formula; symmetry; case; method; remark; result; expt.
HfFeB; P-62m; -; PBEsol; -; average DOS within approximately ±0.2 eV of the Fermi level 0.474 states/eV per atom; -
GaAlN2; P3m1; (0001) biaxial strain, ε = -0.5%; HSE06@PBE; -; theoretical bandgap 4.12 eV; -
NbRuCo2; Pmm2; uniaxially strained by +0.5% along [100]; PBEsol; -; volume 12.5 Å³ per atom; -
SrCa3Si8; C222; -; r2SCAN+D4; doubtful; average DOS within approximately ±0.4 eV of the Fermi level 0.256 states/eV per atom; -
Ta2VNb3C6; C2/m; (100) biaxial strain, ε = +1.5%; r²SCAN; -; "longest V–neighbour distance in the first coordination sphere 2.216 angstrom; out-of-plane strain ε⊥ for the (100) orientation -0.573 %"; -
R-Nb2O5; C2/m; -; PBE+D3(BJ); -; formation enthalpy -2.56 eV atom⁻¹; Nb2O5 (phase not stated): formation enthalpy = -463.2 kcal/mol, or -2.869 eV/atom (298 K)
PtPdSe4; P21/c; +2% biaxial strain in the (001) plane; rev-vdW-DF2; -; volume 21.5 Å³ per atom; -
CoFe; Pmm2; (001) biaxial strain, ε = -2%; PBEsol; -; "unit cell dimension a 2.727 angstrom; cell parameter along the b axis 3.874 angstrom; cell parameter along the c axis 8.021 angstrom; density 8.996 g/cm³; average nearest-neighbor distance ⟨dNN⟩ 2.369 angstrom; shortest Co–neighbor distance in the first coordination shell 2.369 angstrom"; unstrained CoFe (wairauite, Pm-3m): density = 8.23 g/cm³ (calculated from X-ray cell)
GaAlBi2; P3m1; (0001) biaxial strain, ε = +3%; r²SCAN; -; average DOS within approximately ±0.2 eV of the Fermi level 0.045 states/eV per atom; -
ScTlS2; P63/mmc; +2% biaxial strain in the (10-10) plane, other dimensions held; r²SCAN; -; "elastic strain energy 7.460 meV/atom; mean in-plane stress σ∥ (positive = tensile) 2.459 GPa"; -
Pb2ZrTiO6; I4mm; -; PBEsol; -; "unit cell dimension a 5.669 angstrom; cell parameter along the c axis 8.299 angstrom; density 8.089 g/cm³; average nearest-neighbor distance ⟨dNN⟩ 2.050 angstrom; shortest Zr–neighbor distance in the first coordination shell 1.949 angstrom; longest Zr–neighbour distance in the first coordination sphere 2.337 angstrom"; -
BaPbZr2O6; Pmm2; -; r²SCAN; -; conduction-band effective mass 0.72 m₀; -